Computed values

With DFT (PBEsol), we obtain for Fe9Al2Si (P-3m1) an E_form of -0.22 eV per atom.

Calculations on orthorhombic InGeTe2 (Imma, #74) with r2SCAN meta-GGA yield an E_form of -0.18 eV per atom.

Calculations on Pb4Zn3Se7 (R3m) with WC (remark: doubtful: it includes the strain energy of another functional's geometry) yield an E_form of -0.48 eV per atom.

Calculations on cubic FeLuSr2O6 (Fm-3m, #225) with DFT (PBEsol) yield an E_form of -2.53 eV per atom.

With r2SCAN+rVV10, we obtain for rhombohedral ScTi2N (R-3m, #166) an E_form of -1.01 eV per atom.

Calculations on orthorhombic CuRb2BrCl2I (Amm2, #38) with DFT (PBEsol) (remark: not the ground state) yield an E_form of -1.27 eV per atom.

Calculations on Nb2GeAs3 (P-4m2) with PET-MAD-S 1.6 (machine-learned potential) yield an E_form of -0.48 eV per atom.

With SOGGA, we obtain for AgNCO (Cm) (remark: doubtful: it includes the strain energy of another functional's geometry) an E_form of 0.40 eV per atom.

With HSE06 hybrid DFT, we obtain for Zr3Ni4Zn2 (C2/m) an E_form of -0.35 eV per atom.

Calculations on MgAu5Ag2 (I4/mmm) with r2SCAN meta-GGA yield an E_form of -0.25 eV per atom.

With PET-MAD-S 1.6 (machine-learned potential), we obtain for tetragonal AgCu2Au (I-4m2, #119) an E_form of 0.03 eV per atom.

Calculations on cubic Au4PdY (F-43m, #216) with SCAN (remark: doubtful: it includes the strain energy of another functional's geometry) yield an E_form of -0.57 eV per atom.

Calculations on monoclinic Cu3POSe3 (Cm, #8) with SevenNet-0 (machine-learned potential) yield an E_form of -0.36 eV per atom.

With DFT-LDA, we obtain for tetragonal Zr4HfC4P (I4/mmm, #139) (remark: doubtful: it includes the strain energy of another functional's geometry) an E_form of -0.96 eV per atom.

With TM, we obtain for tetragonal Ti5Te4 (I4/m, #87) (remark: doubtful: it includes the strain energy of another functional's geometry) an E_form of -0.26 eV per atom.

Calculations on trigonal PtSn3S3Se5 (P3m1, #156) with MACE-MPA-0 (machine-learned potential) (remark: doubtful: it includes the strain energy of another functional's geometry) yield an E_form of -0.35 eV per atom.

Calculations on Sn2GeO3 (C2/c) with DFT (PBEsol) yield an E_form of -0.98 eV per atom.

Calculations on Mg2SnO4 (C2/m) with DFT (PBEsol) yield an E_form of -2.30 eV per atom.

Calculations on tetragonal Au6LaSi2 (P4/mmm, #123) with DFT (PBEsol) yield an E_form of -0.42 eV per atom.

With HSE06 hybrid DFT, we obtain for orthorhombic Al5N2PAs2 (Imm2, #44) (remark: doubtful: it includes the strain energy of another functional's geometry) an E_form of -0.73 eV per atom.

Calculations on BaPb2Hf3O9 (Cmmm) with MACE-MPA-0 (machine-learned potential) yield an E_form of -2.98 eV per atom.

With DFT-LDA, we obtain for Zr3Au5 (P4/mmm) (remark: doubtful: it includes the strain energy of another functional's geometry) an E_form of -0.64 eV per atom.

Calculations on triclinic C6H5IN2 (P-1, #2) with optB88-vdW (remark: doubtful: it includes the strain energy of another functional's geometry) yield an E_form of -0.03 eV per atom.

Calculations on tetragonal InFe2Si (P4/mmm, #123) with r2SCAN meta-GGA (remark: doubtful: it relaxed to a cell whose proportions differ from the given one's by over 8%) yield an E_form of 0.12 eV per atom.